Simulation summary

r²SCAN gives HfCoAs (No. 62) (r2SCAN-relaxed structure, b < a < c) (remark: its Fermi surface is small, so slight doping could change this greatly) a ballistic-limit conductance per cross-sectional area, current crossing the (001) plane of 0.0366 ×10¹⁵ S/m², a ballistic-limit conductance per cross-sectional area, current crossing the (100) plane of 0.0315 ×10¹⁵ S/m², a ballistic-limit conductance per cross-sectional area, current crossing the (010) plane of 0.0499 ×10¹⁵ S/m², a ballistic-limit conductance per cross-sectional area, current crossing the (110) plane of 0.0463 ×10¹⁵ S/m², a ballistic-limit conductance per cross-sectional area, current crossing the (101) plane of 0.0373 ×10¹⁵ S/m² and a ballistic-limit conductance per cross-sectional area, current crossing the (011) plane of 0.0479 ×10¹⁵ S/m². GGA-PBEsol predicts that Heusler Ni₂NbAl (at the r2SCAN equilibrium geometry) (remark: the lattice has imaginary phonons at 295 K in one or more functionals) has a ballistic-limit conductance per cross-sectional area, current crossing the (001) plane of 0.563 ×10¹⁵ S/m², a ballistic-limit conductance per cross-sectional area, current crossing the (110) plane of 0.591 ×10¹⁵ S/m² and a ballistic-limit conductance per cross-sectional area, current crossing the (111) plane of 0.614 ×10¹⁵ S/m². HSE predicts that NbPSe (No. 71) (r²SCAN geometry, a < b < c setting) has a ballistic-limit conductance per cross-sectional area, current crossing the (111) plane of 0.281 ×10¹⁵ S/m². HSE predicts that CrB-type ScSi (No. 63) (r2SCAN-relaxed structure, c < a < b) has a ballistic-limit conductance per cross-sectional area, current crossing the (001) plane of 0.820 ×10¹⁵ S/m², a ballistic-limit conductance per cross-sectional area, current crossing the (100) plane of 0.261 ×10¹⁵ S/m², a ballistic-limit conductance per cross-sectional area, current crossing the (010) plane of 0.326 ×10¹⁵ S/m², a ballistic-limit conductance per cross-sectional area, current crossing the (110) plane of 0.279 ×10¹⁵ S/m², a ballistic-limit conductance per cross-sectional area, current crossing the (101) plane of 0.631 ×10¹⁵ S/m² and a ballistic-limit conductance per cross-sectional area, current crossing the (011) plane of 0.773 ×10¹⁵ S/m². GGA-PBEsol predicts that rutile TaO2 (P42/mnm) (r2SCAN structure) (remark: the lattice has imaginary phonons at 295 K in one or more functionals) has a ballistic-limit conductance per cross-sectional area, current crossing the (001) plane of 0.936 ×10¹⁵ S/m², a ballistic-limit conductance per cross-sectional area, current crossing the (100) plane of 0.439 ×10¹⁵ S/m², a ballistic-limit conductance per cross-sectional area, current crossing the (110) plane of 0.425 ×10¹⁵ S/m², a ballistic-limit conductance per cross-sectional area, current crossing the (101) plane of 0.868 ×10¹⁵ S/m² and a ballistic-limit conductance per cross-sectional area, current crossing the (111) plane of 0.817 ×10¹⁵ S/m². r²SCAN with spin–orbit coupling predicts that Lu₆Ni₂Ga (No. 71) (r²SCAN geometry, a < b < c setting) has a ballistic-limit conductance per cross-sectional area, current crossing the (001) plane of 0.163 ×10¹⁵ S/m², a ballistic-limit conductance per cross-sectional area, current crossing the (100) plane of 0.248 ×10¹⁵ S/m², a ballistic-limit conductance per cross-sectional area, current crossing the (010) plane of 0.201 ×10¹⁵ S/m², a ballistic-limit conductance per cross-sectional area, current crossing the (110) plane of 0.225 ×10¹⁵ S/m², a ballistic-limit conductance per cross-sectional area, current crossing the (101) plane of 0.215 ×10¹⁵ S/m² and a ballistic-limit conductance per cross-sectional area, current crossing the (011) plane of 0.186 ×10¹⁵ S/m². GGA-PBEsol predicts that Ag₅Pb₂O₆ (No. 162) (at the r2SCAN equilibrium geometry) has a ballistic-limit conductance per cross-sectional area, current crossing the (0001) plane of 0.123 ×10¹⁵ S/m², a ballistic-limit conductance per cross-sectional area, current crossing the (101̄0) plane of 0.171 ×10¹⁵ S/m², a ballistic-limit conductance per cross-sectional area, current crossing the (112̄0) plane of 0.169 ×10¹⁵ S/m² and a ballistic-limit conductance per cross-sectional area, current crossing the (101̄1) plane of 0.145 ×10¹⁵ S/m². r²SCAN with spin–orbit coupling predicts that Mg₂TiIr₅B₂ (No. 127) (at the r2SCAN equilibrium geometry) has a ballistic-limit conductance per cross-sectional area, current crossing the (001) plane of 0.406 ×10¹⁵ S/m², a ballistic-limit conductance per cross-sectional area, current crossing the (100) plane of 0.206 ×10¹⁵ S/m², a ballistic-limit conductance per cross-sectional area, current crossing the (110) plane of 0.197 ×10¹⁵ S/m², a ballistic-limit conductance per cross-sectional area, current crossing the (101) plane of 0.389 ×10¹⁵ S/m² and a ballistic-limit conductance per cross-sectional area, current crossing the (111) plane of 0.376 ×10¹⁵ S/m². GGA-PBEsol gives Ca₂Pt₂Cd (No. 71) (r²SCAN geometry, a < b < c setting) a ballistic-limit conductance per cross-sectional area, current crossing the (111) plane of 0.556 ×10¹⁵ S/m². GGA-PBEsol predicts that Nb₂CAs MAX phase (at the r2SCAN equilibrium geometry) has a ballistic-limit conductance per cross-sectional area, current crossing the (0001) plane of 0.654 ×10¹⁵ S/m², a ballistic-limit conductance per cross-sectional area, current crossing the (101̄0) plane of 0.562 ×10¹⁵ S/m², a ballistic-limit conductance per cross-sectional area, current crossing the (112̄0) plane of 0.565 ×10¹⁵ S/m² and a ballistic-limit conductance per cross-sectional area, current crossing the (101̄1) plane of 0.572 ×10¹⁵ S/m². HSE gives ZrPtSi (No. 62) (r2SCAN-relaxed structure, b < a < c) (remark: its Fermi surface is small, so slight doping could change this greatly) a ballistic-limit conductance per cross-sectional area, current crossing the (001) plane of 0.0410 ×10¹⁵ S/m², a ballistic-limit conductance per cross-sectional area, current crossing the (100) plane of 0.0382 ×10¹⁵ S/m², a ballistic-limit conductance per cross-sectional area, current crossing the (010) plane of 0.0600 ×10¹⁵ S/m², a ballistic-limit conductance per cross-sectional area, current crossing the (110) plane of 0.0566 ×10¹⁵ S/m², a ballistic-limit conductance per cross-sectional area, current crossing the (101) plane of 0.0402 ×10¹⁵ S/m² and a ballistic-limit conductance per cross-sectional area, current crossing the (011) plane of 0.0565 ×10¹⁵ S/m². r²SCAN predicts that AlB2-type TaB₂ (No. 191) (remark: not checked against measurements) has a ballistic-limit conductance per cross-sectional area, current crossing the (0001) plane of 1.32 ×10¹⁵ S/m², a ballistic-limit conductance per cross-sectional area, current crossing the (101̄0) plane of 1.29 ×10¹⁵ S/m², a ballistic-limit conductance per cross-sectional area, current crossing the (112̄0) plane of 1.30 ×10¹⁵ S/m², a ballistic-limit conductance per cross-sectional area, current crossing the (101̄1) plane of 1.30 ×10¹⁵ S/m² and a direction-averaged specific Sharvin conductance of 1.30 ×10¹⁵ S/m².